Calculated properties

According to r²SCAN, YTaC2 (space group R-3m) has a theoretical density of 9.27 g/cm^3, an energy above the convex hull of competing phases of -12 meV/atom and a total density of states (TDOS) at E_F of 0.14 per eV per atom.

At the r2SCAN+rVV10 level, Bi3NbO7 (space group P-1) shows a theoretical density of 8.03 g/cm^3, an energy above the convex hull of competing phases of 50 meV/atom and a cohesive energy of 4.98 eV atom⁻¹.

At the r²SCAN level, Sc2InS4 (space group Fd-3m) shows a theoretical density of 3.49 g/cm^3, an energy above the convex hull of competing phases of 59 meV/atom, a cohesive energy of 4.89 eV atom⁻¹ and a total density of states (TDOS) at E_F of 0.43 per eV per atom.

At the r²SCAN level, BaYCuSe3 (space group Cmcm) shows a theoretical density of 5.62 g/cm^3, an energy above the convex hull of competing phases of -60 meV/atom and a cohesive energy of 4.79 eV atom⁻¹.

According to r2SCAN+rVV10, Cu2GeTeSe2 (space group Cmc21) has a theoretical density of 5.88 g/cm^3, an energy above the convex hull of competing phases of 28 meV/atom and a cohesive energy of 3.58 eV atom⁻¹.

At the r²SCAN level, CaAgSn (space group Pnma) shows a theoretical density of 6.00 g/cm^3, an energy above the convex hull of competing phases of 24 meV/atom, a cohesive energy of 3.28 eV atom⁻¹ and a total density of states (TDOS) at E_F of 0.42 per eV per atom.

At the r²SCAN level, Y3GaO (space group Cmcm) shows a theoretical density of 5.55 g/cm^3, an energy above the convex hull of competing phases of 36 meV/atom, a cohesive energy of 5.19 eV atom⁻¹ and a total density of states (TDOS) at E_F of 0.50 per eV per atom.

According to r²SCAN, MgTi4N5 (space group C2/m) has a theoretical density of 4.98 g/cm^3, an energy above the convex hull of competing phases of 5 meV/atom, a cohesive energy of 6.24 eV atom⁻¹ and a total density of states (TDOS) at E_F of 0.36 per eV per atom.

At the r2SCAN+rVV10 level, Hf2Fe7 (space group C2/m) shows a theoretical density of 10.21 g/cm^3, an energy above the convex hull of competing phases of 32 meV/atom, a cohesive energy of 5.48 eV atom⁻¹ and a total density of states (TDOS) at E_F of 0.54 per eV per atom.

At the r²SCAN level, Cr5Se6S2 (space group P-3m1) shows a theoretical density of 5.13 g/cm^3, an energy above the convex hull of competing phases of 41 meV/atom, a cohesive energy of 3.78 eV atom⁻¹ and a total density of states (TDOS) at E_F of 0.28 per eV per atom.

According to r²SCAN, Ti2P (space group Pnma) has a theoretical density of 4.77 g/cm^3, an energy above the convex hull of competing phases of -20 meV/atom, a cohesive energy of 5.42 eV atom⁻¹ and a total density of states (TDOS) at E_F of 0.80 per eV per atom. Measurements on Ti2P (phase not stated) find a density of 4.67 g/cm³ (X-ray).

At the r2SCAN+rVV10 level, Rb3TlO3 (space group P21/c) shows a theoretical density of 5.41 g/cm^3, an energy above the convex hull of competing phases of -20 meV/atom and a cohesive energy of 3.17 eV atom⁻¹.

At the r2SCAN+rVV10 level, CaTi2SnO6 (space group Pmc21) shows a theoretical density of 4.94 g/cm^3, an energy above the convex hull of competing phases of 63 meV/atom and a cohesive energy of 6.26 eV atom⁻¹.

According to HSE, Sr2NdBiO6 (space group P21/c) has a theoretical density of 6.71 g/cm^3 and an energy above the convex hull of competing phases of -23 meV/atom.

According to r²SCAN, β-Nb2N has a theoretical density of 8.21 g/cm^3, an energy above the convex hull of competing phases of -149 meV/atom, a cohesive energy of 6.94 eV atom⁻¹ and a total density of states (TDOS) at E_F of 0.37 per eV per atom. Measurements on Nb2N (phase not stated) find a density of 8.33 g/cm³ (300 K, 32.4 at.% N, nitrided powder).

According to GGA-PBEsol, Heusler ScPd2In (space group Fm-3m) has a theoretical density of 9.08 g/cm^3, an energy above the convex hull of competing phases of -49 meV/atom and a total density of states (TDOS) at E_F of 0.50 per eV per atom.

According to r2SCAN+rVV10, Pd3S (space group Cmcm) has a theoretical density of 9.41 g/cm^3, an energy above the convex hull of competing phases of 1 meV/atom, a cohesive energy of 4.36 eV atom⁻¹ and a total density of states (TDOS) at E_F of 0.25 per eV per atom. Measurements on Pd3S (Ama2) find a density of 9.57 g/cm³ (single crystal, calculated from measured cell, X-ray).

At the r2SCAN+rVV10 level, γ-GeTe (space group Pnma) shows a theoretical density of 6.22 g/cm^3, an energy above the convex hull of competing phases of 42 meV/atom and a cohesive energy of 3.31 eV atom⁻¹. Measurements on GeTe (R3m) find a density of 6.14 g/cm³ and a cohesive energy of 589 kJ/mol (heats of formation).

At the r²SCAN level, MnCd (space group Pm-3m) shows a theoretical density of 7.65 g/cm^3, an energy above the convex hull of competing phases of 72 meV/atom, a cohesive energy of 2.08 eV atom⁻¹ and a total density of states (TDOS) at E_F of 0.43 per eV per atom.

At the GGA-PBEsol level, GaNb3N4 (space group Pm-3m) shows a theoretical density of 7.98 g/cm^3, an energy above the convex hull of competing phases of 375 meV/atom and a total density of states (TDOS) at E_F of 0.58 per eV per atom.

At the r²SCAN level, α-CsCl (space group Pm-3m) shows a theoretical density of 3.91 g/cm^3. Measurements on it find a density of 3.988 g/cm³ (CsCl structure, 298 K, X-ray density, X-ray diffraction).

According to r²SCAN, Y6IrO12 (space group R-3) has a theoretical density of 5.94 g/cm^3, an energy above the convex hull of competing phases of -24 meV/atom and a cohesive energy of 6.71 eV atom⁻¹.

At the r2SCAN+rVV10 level, PbY2Si2Se8 (space group Cc) shows a theoretical density of 5.35 g/cm^3, an energy above the convex hull of competing phases of 5 meV/atom and a cohesive energy of 4.49 eV atom⁻¹.

At the r²SCAN level, Y4ThN4 (space group I4/m) shows a theoretical density of 6.94 g/cm^3, an energy above the convex hull of competing phases of 112 meV/atom, a cohesive energy of 6.25 eV atom⁻¹ and a total density of states (TDOS) at E_F of 0.39 per eV per atom.

According to r2SCAN+rVV10, NaTaSiO5 (space group C2/c) has a theoretical density of 5.40 g/cm^3, an energy above the convex hull of competing phases of -16 meV/atom and a cohesive energy of 6.54 eV atom⁻¹.

At the r2SCAN+rVV10 level, Co3Te8 (space group R-3) shows a theoretical density of 7.87 g/cm^3, an energy above the convex hull of competing phases of 28 meV/atom, a cohesive energy of 3.31 eV atom⁻¹ and a total density of states (TDOS) at E_F of 0.19 per eV per atom.

According to r²SCAN, La6Mg23P (space group Fm-3m) has a theoretical density of 3.03 g/cm^3, an energy above the convex hull of competing phases of -14 meV/atom, a cohesive energy of 2.46 eV atom⁻¹ and a total density of states (TDOS) at E_F of 0.72 per eV per atom.

At the r²SCAN level, delta-TaN (space group Fm-3m) shows a theoretical density of 15.24 g/cm^3, an energy above the convex hull of competing phases of 397 meV/atom, a cohesive energy of 7.33 eV atom⁻¹ and a total density of states (TDOS) at E_F of 0.37 per eV per atom. In the lab, it shows a density of 15.6 g/cm³ (δ, fcc). In the lab, TaN (hexagonal, P-62m) shows a cohesive energy of 7.8 eV per atom (atomization enthalpy at 298 K, thermochemical cycle).

According to r²SCAN, Hf3Tc2In (space group P4/mmm) has a theoretical density of 12.49 g/cm^3, an energy above the convex hull of competing phases of -26 meV/atom, a cohesive energy of 6.17 eV atom⁻¹ and a total density of states (TDOS) at E_F of 0.45 per eV per atom.

According to GGA-PBEsol, beta-pyrochlore RbOs2O6 has a theoretical density of 7.23 g/cm^3, an energy above the convex hull of competing phases of -17 meV/atom and a total density of states (TDOS) at E_F of 0.29 per eV per atom.

According to r²SCAN, SrPd5As3 (space group Cmcm) has a theoretical density of 8.41 g/cm^3, an energy above the convex hull of competing phases of 14 meV/atom, a cohesive energy of 4.07 eV atom⁻¹ and a total density of states (TDOS) at E_F of 0.38 per eV per atom.

According to r²SCAN, gamma-In2Se3 has a theoretical density of 5.18 g/cm^3, an energy above the convex hull of competing phases of -24 meV/atom and a cohesive energy of 3.17 eV atom⁻¹. In experiments on In2Se3 (hexagonal), the density is 5.8 g/cm³ (298 K). In experiments on In2Se3 (phase not stated), the cohesive energy is 3.05 eV per atom (heats of formation).